compound & system & method & remark & ε$_{vert}$(+1 → 0) − E$_{VBM}$ of 4H-SiC [eV] & relaxation energy after the vertical transition from charge +1 to 0 [eV] & ΔQ = (Σ m$_i$ ΔR_i²)^½ between charge states +1 and 0 [amu^½ Å] \\
\hline
an O vacancy near the interface of SiO2 on the polar faces of 4H-SiC (model 3) & 1.1 Å into the amorphous SiO2 from interface 1, the Si face, (0001), of 4H-SiC against SiO2, at a site bonded to 2 Si & HSE06 & one site in one model; a metastable level; this method missed its lab check & 2.32 & 1.79 & 11.6 \\